formula; space group; method; formation energy [eV per atom]
orthorhombic LaPdZn2Si; Imm2; PET-OMat-S (machine-learned potential); -0.62